DFT results

fully oxygen-covered TiN(111), with the O adatoms extending the N sublattice and a third of them carrying H, Cl atom (bonded to Ti of the surface) of adsorbed atomic Cl, adsorbate coverage of 1.08 per nm² by r²SCAN on r²SCAN+rVV10 geometries (remark: an idealized termination; a bond of the surface opens) → Bader charge of Cl (ground state) -0.60 e
a-InGaZnO₄ containing one V_O (cooling rate = 270 K/ps), averaged over 6 O sites, each coordinated by 1 In, 1 Ga and 2 Zn by HSE06 (remark: a learned potential made the glass; not checked against measurements; the RPA puts such levels lower in energy; some of its traps are shallow in r2SCAN, and may ionise in a larger cell) → transition level below conduction band (+2/0) -0.11 eV, transition level below conduction band (+2/0, with both charges kept at one site) -0.01 eV
decomposition of adsorbed Zn(acac) to adsorbed Zn and adsorbed acac on the (0001) surface of ruthenium, acac: acetylacetonate by harmonic transition-state theory on r²SCAN+rVV10//rev-vdW-DF2 (remark: the same calculation in rev-vdW-DF2 missed its lab check on barriers; the saddle has no imaginary mode on a rigid slab) → log10 of the forward rate constant in s⁻¹ (200 °C) 8.1, log10 of the forward rate constant in s⁻¹ (300 °C) 8.9, log10 of the forward rate constant in s⁻¹ (400 °C) 9.5, log10 of the backward rate constant in s⁻¹ (300 °C, per site at unit coverages) 9.1
Si₂Cl₆ adsorbed on H-terminated Si(111), with one H on each top Si atom, 0.87 intact molecules per nm² by r²SCAN+rVV10 → net Bader charge on the adsorbate -0.01 e, vacuum level shift on adsorption -0.04 eV
α-quartz SiO2 in P3221, P on Si's site, charge 0, spin 1/2, about C2 symmetry, nucleus: O with 1 P at 1.59 Å and 1 Si at 1.63 Å, 1.59 Å from the atom with the most spin, mean of 2 alike by HSE06 (remark: this charge is never the stable one) → principal ¹⁷O hyperfine value (smallest in size) -15.8 MHz, principal ¹⁷O hyperfine value (middle in size) -16.2 MHz, principal ¹⁷O hyperfine value (largest in size) -29.1 MHz, core-polarization part of the isotropic ¹⁷O hyperfine coupling 2.81 MHz
gaseous HfCpCl3⁻, doublet, anion of: trichloro(cyclopentadienyl)hafnium by ωB97X-D3(BJ) → zero-point energy 2.346 eV
CuAl in C2/m, (110) surface, outer planes as cut: Cu/Cu/Al/Cu at depths of 0.0/0.4/0.6/1.0 Å, axes: 12.1 × 4.1 × 6.9 Å by RPBE//rev-vdW-DF2 (remark: not checked against measurements) → work function 4.28 eV
the reaction Ta(NH)I3* → TaNI3* + H* on N-terminated ε-TaN(10-11) by harmonic transition-state theory on optB88-vdW//rev-vdW-DF2 (remark: the same calculation in rev-vdW-DF2 missed its lab check on barriers; a reactant or product has no intact minimum; further bonds break past the saddle) → log10 of the backward rate constant in s⁻¹ (300 °C, per site at unit coverages) -12.1
(410) symmetric tilt boundary between bcc Nb grains with a Σ17 misorientation about [001] by PBEsol (remark: the same calculation in r2SCAN missed its lab check; may depend on the cell's size) → grain boundary energy 1.248 J/m²
adsorbed CHCHO on Rh(211) by rev-vdW-DF2 (remark: this method missed its lab check) → formation energy (against CH4(g), H2O(g) and H2(g)) 1.97 eV
interface between hcp Re(0001) and fcc Cu(111), lower crystal first, 13:16 ratio of surface cells, max. strain 0.8%, 14° between close-packed directions of adjacent crystals by r²SCAN (remark: an idealized interface) → interlayer spacing (between the lower Re and the upper Cu) 2.29 Å, shortest Re-Cu distance (between the lower Re and the upper Cu) 2.51 Å
dissociative attachment process e + ZrH₂Cl → Cl + ZrH₂⁻ in the gas phase by CCSD(T)//ωB97X-D3(BJ) (remark: not checked against measurements; a structure keeps a stray imaginary mode) → thermochemical threshold energy at 0 K 4.54 eV
gas-phase fragmentation of HfCl₂Br₂⁺ to Cl⁺ and neutral HfClBr₂ by ωB97M-V//ωB97X-D3(BJ) (remark: not checked against measurements) → dissociation energy at 0 K 7.65 eV
O2 Zr1 in Pca2₁, point defect Auᵢ by HSE06 (remark: the guest may have taken a host atom's site) → distance from the Au atom to its nearest neighbour, O (charge -1) 2.35 Å
Σ5 (001) twist grain boundary in CsCl-type IrAl by r²SCAN (remark: not checked against measurements; a lower structure may exist) → work of separation 3.57 J/m²
PtSi in Pnma, (201) surface, outer planes as cut: Pt/Si/Si/Pt at depths of 0.0/0.3/0.6/0.9 Å, axes: 5.7 × 3.6 × 6.0 Å by rev-vdW-DF2 (remark: not checked against measurements) → surface energy 1.67 J/m²
gas-phase dissociative ionization e⁻ + ZrCl3(OiPr) → ZrCl2(OiPr) + Cl⁺ + 2 e⁻ by PBE0-D3(BJ)//ωB97X-D3(BJ) (remark: not checked against measurements) → thermochemical threshold energy at 0 K 17.95 eV
Sc-doped anatase TiO₂ with 2 Sc substituting for Ti and 1 oxygen vacancy per 8 formula units, most stable of the configurations tested, unstressed, P1 space group, axes in the ideal anatase setting with a ≤ b by r²SCAN+rVV10 (remark: not checked against measurements; the anatase cell is probably only metastable; the anatase cell is partly reconstructed; an anion lies between two sites, so this means little; includes local shifts around the defects) → mean polar displacement of Ti along a 0.057 Å, mean polar displacement of Ti along b 0.012 Å, mean polar displacement of Ti along c 0.085 Å, ionic polarization from formal charges 14.5 μC/cm²
amorphous HfO₂ with 6.7 OH per 100 Å² of surface, reaction [C4H7O2]* + HfCp(NMe2)3 → NMe2* + [C4H7O2]Hf(C5H5)(NMe2)2* (HfCp(NMe2)3 = (cyclopentadienyl)tris(dimethylamido)hafnium) at a full inhibitor layer of butanoic acid (bound by nPrCOOH + OH* → C4H7O2* + H2O; 5.0 per nm²), less one molecule per cell,, A = 1.19 nm² per cell by HSE06-D3(BJ)//r²SCAN+rVV10 (remark: not checked against measurements; from a constrained structure, not a true saddle; one patch of a glass that a learned potential made) → transition-state energy (relative to the separated reactants) 3.30 eV, activation barrier (from the adsorbed state) 4.27 eV
Al(acac)Cl adsorbed on Al/Co-terminated CoAl(110), acac: acetylacetonate by optB88-vdW//rev-vdW-DF2 (remark: the same calculation in rev-vdW-DF2 missed its lab check; the program warned about an electronic state) → formation energy (against Al(s), CH4(g), H2O(g), HCl(g) and H2(g)) 0.05 eV
extra Na atom in organosilicate glass (SiCOH) with CH₂ as a quarter of its bridges, E_F = (E_VBM + E_CBM)/2 by r²SCAN+rVV10 on r²SCAN geometries (remark: not checked against measurements; the glass is a bond-switching model) → most stable charge state 1 e
a-InGaO (In:Ga = 1:1), In atom (bonded to 6 O at 2.07 to 2.22 Å), defect-free, melt-quenched sample 3 by r²SCAN with semicore states (remark: such values missed their lab check, which had only other elements; a learned potential made the glass) → quadrupole coupling C_Q of ¹¹⁵In 173 MHz
BHCl2 adsorbed on Mo(110) by rev-vdW-DF2 (remark: this method missed its lab check on binding energies) → harmonic free energy of adsorption at 10 Pa (200 °C) -1.12 eV, harmonic free energy of adsorption at 10 Pa (300 °C) -0.86 eV, harmonic free energy of adsorption at 10 Pa (400 °C) -0.60 eV
Ca-doped m-HfO₂ (P21/c), 6.25 cat% Ca, with 3.12% compensating O vacancies, -2% biaxial strain relative to the polar phase's (001) plane, lowest-energy orientation for this phase, one Hf₃₀Ca₂O₆₂ SQS cell by HSE06 on r²SCAN+rVV10 geometries (remark: not checked against measurements) → computed band gap (counting any defect levels) 5.13 eV